Calculated properties

- Ca2NiO6Sb in Fm-3m, cubic: DFT-PBEsol polycrystalline Poisson's ratio ν (Hill average) 0.314, longitudinal acoustic velocity (polycrystalline average) 7.139 km/s, S-wave velocity of the polycrystalline material 3.716 km/s, Debye temperature from elastic constants 550.6 K